First-principles data

compound; symmetry; case; theory; remark; log10 of the permeability in atoms/(m s) (100 °C); log10 of the permeability in atoms/(m s) (400 °C); log10 of the permeability in atoms/(m s) (800 °C)
Al2Cu; I4/mcm, no. 140; interstitial Cl diffusion, in the fastest direction, along [001], under 1 bar each of HCl and H2, as if the solution stayed dilute and no compound formed; r²SCAN+rVV10 + harmonic transition-state theory on rescaled r²SCAN geometries and vibrations; not checked against measurements; -26.0; -6.7; 2.3